r²SCAN+U gives TlPuSn₂Cl₈ [#2] an average Bader charge of Tl of 0.79 e, an average Bader charge of Pu of 2.08 e, an average Bader charge of Sn of 1.35 e and an average Bader charge of Cl of -0.70 e. r²SCAN+rVV10 gives ScZrSb₂ [#166] a G of 44.7 GPa, an elastic modulus of 114 GPa, a Poisson's ratio ν of 0.28, a ρ of 6.35 g/cm^3, a modulus of hydrostatic compression of 85.4 GPa and an A^U of 2.1. r²SCAN+rVV10 gives BiSn₄Se₅ [#79] a formation energy per atom of -0.4 eV/atom. r2SCAN gives praseodymium stannate [#227] a me* (DOS) of 0.34 m0, an effective conduction band density of states (300 K) of 5e+18 cm^-3, an E_CB2 − E_CB1 of 1.54 eV, an effective mass of a hole (m*h) of 2.0 m0, a hole density-of-states effective mass of 4.5 m0 and a Nv at 300 K of 2.4e+20 cm^-3. r2SCAN predicts that LaPd₂Si [#63] has a hyperbolic bandwidth of 0.00 eV and an average interband ε₂ between 800 and 2500 nm of 28. r2SCAN predicts that YMg4Pt15 [P4/mmm] has a maximum ρλ over the transport axes of 14.7 ×10⁻¹⁶ Ω m². r²SCAN+U predicts that Bi₂CuTiO₆ [#14] has an average Bader charge of Bi of 1.98 e, an average Bader charge of Cu of 1.23 e, an average Bader charge of Ti of 2.35 e and an average Bader charge of O of -1.26 e. r²SCAN shifted to the HSE06 gap+SOC gives K2CeUN4 [P2/m] a n (λ = 589 nm, E nearly ⊥ ab) of 2.17, a refractive index along the b axis at 589 nm of 2.70 and a 589 nm refractive index along an indicatrix axis inclined at 4° to a of 2.80. r2SCAN gives CaIr4Zn8 [I4/mmm] a maximum ρλ over the transport axes of 17.0 ×10⁻¹⁶ Ω m². r2SCAN predicts that Sc₄InN₂S [#187] has a G of 87.1 GPa, an elastic modulus of 212 GPa, a Poisson's ratio ν of 0.22, a ρ of 4.66 g/cm^3, a modulus of hydrostatic compression of 124 GPa and an A^U of 0.01. r2SCAN predicts that BaPt2In2 [I4/mmm] has a mean Ba Bader volume of 25.6 Å^3, a mean Pt Bader volume of 27.7 Å^3 and a mean In Bader volume of 20.2 Å^3. r²SCAN+rVV10 gives HgC₄N₂H₄Cl₂ [#12] an in-plane me* of 2.4 m0, a me* (DOS) of 1.9 m0, an effective conduction band density of states (300 K) of 6.4e+19 cm^-3, an E_CB2 − E_CB1 of 1.07 eV, an effective mass of a hole (m*h) of 1.7 m0 and an in-plane hole mass of 1.3 m0. r²SCAN+rVV10 predicts that Li3TaSeS3 [R3m] has a calculated lowest direct bandgap of 3.60 eV and a calculated Eg^SOC of 3.27 eV. r²SCAN+rVV10 gives C₁₆H₁₀S₂ [#2] a Pugh ratio (K/G) of 2.55, a longitudinal elastic wave velocity (vl) of 3.41 km/s, a shear sound velocity of 1.73 km/s, a Debye-averaged speed of sound of 1.94 km/s, a Debye characteristic temperature of 259 K and a κL,min of 0.77 W/(m·K). r2SCAN gives NiRh₄ZnAl₂ [#123] a spectral reflectance R(λ) at 450 nm of 55 %, a spectral reflectance R(λ) at 550 nm of 58 %, a spectral reflectance R(λ) at 633 nm of 59 % and a spectral reflectance R(λ) at 650 nm of 59 %. r²SCAN+rVV10 shifted to the HSE06 gap predicts that K2ErBiTe4 [P2/m] (remark: 4f levels left out) has a calculated absorption onset energy minus bandgap of 0.05 eV, a direct absorption edge (α = 10 μm⁻¹) of 2.62 eV, an optical absorption coefficient for vertical transitions at a wavelength of 589 nm of 0.00 per μm and an ideal solar cell efficiency for a 0.5 μm thick absorber with direct absorption only of 16.3 %. r²SCAN+rVV10 gives C9H12CuN2O7 [P-1] a hole mass mh at 8° off the b-axis of 24 m0. r²SCAN+rVV10 shifted to the HSE06 gap predicts that silver antimony sulfide [#11] has a calculated absorption onset energy minus bandgap of 0.37 eV, a direct absorption edge (α = 10 μm⁻¹) of 2.26 eV, an optical absorption coefficient for vertical transitions at a wavelength of 589 nm of 6.9 per μm and an ideal solar cell efficiency for a 0.5 μm thick absorber with direct absorption only of 20.7 %. r2SCAN predicts that LaCuAu₄Ga₂ [#166] has a ratio of absorption cross-section to particle volume for a small sphere suspended in water at wavelengths of 400 to 700 nm of 21 μm²/μm³ and a ratio of absorption cross-section to particle volume for a small sphere suspended in water at wavelengths of 700 to 1350 nm of 3.2 μm²/μm³. HSE06 predicts that Bi₅Ir₂O₁₂ [#12] has a calculated electronic band gap of 0.1 eV. r²SCAN+U predicts that Mg₂Mn₃O₈ [#31] has a bulk elastic modulus of 157 GPa. r2SCAN gives KCuRuF₆ [#5] a per-atom electron population of the occupied F(2p) states of 5.6 and a mean energy of the filled fluorine 2p states measured from the valence band edge of -5.40 eV. r2SCAN predicts that MgCr2Al10 [Cmcm] has a per-atom electron population of the occupied Cr(3d) states of 5.4, a chromium 3d band centre (filled states only, Fermi level at zero) of -2.08 eV, a per-atom electron population of the occupied Al(3p) states of 2.2 and an aluminum 3p band centre (filled states only, Fermi level at zero) of -3.93 eV. r2SCAN gives BiGa₃(BO₃)₄ [#155] a per-atom electron population of the occupied Ga(4p) states of 0.8, a mean energy of the filled gallium 4p states measured from the valence band edge of -4.93 eV, a per-atom electron population of the occupied B(2p) states of 1.0, a mean energy of the filled boron 2p states measured from the valence band edge of -4.97 eV, a per-atom electron population of the occupied O(2p) states of 4.9 and a mean energy of the filled oxygen 2p states measured from the valence band edge of -3.33 eV. r2SCAN gives ScZrPdPt [F-43m] a volume of 18 Å3/atom. r2SCAN gives Y₃AsP₂ [#139] an unscreened Drude plasma frequency ħω_p of 1.69 eV, a lowest bulk plasmon energy of 10.94 eV, a solar energy absorption of an opaque layer of 63 %, a T_lum (film thickness 10 nm) of 41 %, a hyperbolic bandwidth of 0.00 eV and an average interband ε₂ between 800 and 2500 nm of 6.0. r2SCAN gives Zr₂Ir₂Zn [#71] a N(EF) of 0.84 per eV per atom. r²SCAN+U gives CaMnTi(PO4)3 [Cc] a volume magnetization μ0M of 0.20 T. r2SCAN predicts that Ca₂Au₃ZnSn₄ [#115] has a N(EF) of 0.28 per eV per atom. r²SCAN+U predicts that BiU₃O₄ [#123] has a calculated electronic band gap of 0.0 eV. r²SCAN+rVV10 predicts that C₆H₄N₂O₇ [#4] has a G of 9.7 GPa, an elastic modulus of 25.2 GPa, a Poisson's ratio ν of 0.30, a ρ of 2.05 g/cm^3, a modulus of hydrostatic compression of 20.0 GPa and an A^U of 4.3. r2SCAN predicts that MgRh6B5 [C2/m] has a per-atom electron population of the occupied Rh(4d) states of 8.2, a rhodium 4d band centre (filled states only, Fermi level at zero) of -3.35 eV, a per-atom electron population of the occupied B(2p) states of 2.4 and a boron 2p band centre (filled states only, Fermi level at zero) of -4.60 eV.